Calculated properties

compound & case & method & remark & mean H-Si ICOHP (added H bonded to 1 Si) [eV] & mean H-Si bond order ICOBI (added H bonded to 1 Si) \\
\hline
H-terminated 4H-SiC(0001) (one H per top Si atom) after adsorption of 6.1 HCl per nm² & in-plane supercell area: 0.98 nm2 & r2SCAN+rVV10 & a rebuilt layer, which a real surface needn't reach; from a provisional projection; on the hexagonally stacked one of this polytype's two terraces & -6.45 & 0.86 \\